TASK gives PtO in P42/mmc a DOS near EF (about ±0.4 eV) of 0.151 states/eV per atom.
PBEsol predicts that KIrS2 in No. 164 has a zero-frequency electronic refractive index (directional average) of 2.975.